DFT results

Compound; Symmetry; measured; Method; ΔH_f [eV/atom]
intermetallic LiPr2Ni2; P4/mbm, #127; -; DFT-r2SCAN; -0.1
Rb5AgPu6Cl36; R3; -; r2SCAN+U; -1.7
cesium nickel platinum germanide (Cs2NiPt3Ge4); P1, #1; -; DFT-r2SCAN; -0.4
wurtz-stannite Cu2CdSiS4; -; -; r2SCAN+rVV10; -0.6
barium bismuth oxide (Ba10Bi4O3); I4/mmm, #139; -; r2SCAN+rVV10; -1.7
intermetallic Hg3Bi; P4/mmm, #123; -; DFT-r2SCAN; 0.0
Al5 Be1 Cu4 Li1 Mg9 Te20; I-4, #82; -; r2SCAN+rVV10; -0.7
cesium platinum germanide (CsPt2Ge2); I4/mmm, #139; -; DFT-r2SCAN; -0.5
intermetallic Zr3Ru4Al12; Cmcm, #63; -; DFT-r2SCAN; -0.7
lutetium copper titanium oxide (Lu15CuTi16O56); C2/m, #12; -; DFT-r2SCAN; -3.5
intermetallic MgNiGa; P4/nmm, #129; -; DFT-PBEsol; -0.3
intermetallic LaMg2Pt3; P6/mmm, #191; -; DFT-r2SCAN; -0.9
Ni3PtSi4; P21/m; -; DFT-r2SCAN; -0.5
Cs1 Ge1 S4 Sc4; R-3m, #166; -; DFT-r2SCAN; -1.8
intermetallic Zr2Ta4Al7; R-3m, #166; -; DFT-r2SCAN; -0.4
cesium zinc selenide (Cs4ZnSe3); Pnma, #62; -; r2SCAN+rVV10; -1.3
GaCrRh2O6; C2/c; -; DFT-HSE06; -1.5
mercury uranium oxide (HgUO4); R-3m, #166; -; DFT-r2SCAN; -2.3
potassium chromium sulfide (KCr15S24); P2/m, #10; -; DFT-r2SCAN; -1.0
As2 O1 Sr4; I4/mmm, #139; -; DFT-r2SCAN; -1.9
ScTaC; Imma; -; DFT-r2SCAN; -0.6
intermetallic ScZrBi; I4/mmm, #139; -; r2SCAN+rVV10; -0.6
calcium molybdenum oxide (Ca3MoO6); R-3c, #167; -; DFT-r2SCAN; -2.9
bismuth niobium oxide (BiNb3O9); P21/m, #11; -; DFT-HSE06; -2.4
Ca12Cr11TaO48; C222; -; r2SCAN+U; -2.5
Al2 Cu1 N4 P1; I-4, #82; -; DFT-r2SCAN; -0.9
titanium lead carbide (Ti4PbC3); R-3m, #166; -; DFT-r2SCAN; -0.8
cesium palladium oxide (Cs2PdO2); I4/mmm, #139; -; r2SCAN+rVV10; -1.0
B6 Mo1 O12; R-3, #148; -; r2SCAN+rVV10; -2.4
Ti10O19; P-1; Ti10O19 (phase not stated): formation enthalpy -8967.7 kJ/mol (298 K); DFT-r2SCAN; -3.3
Bi30 Mo1 S8 Sb1 Se40; P1, #1; -; r2SCAN+rVV10; -0.4
Ni9Al6Si10; Imm2; -; DFT-r2SCAN; -0.5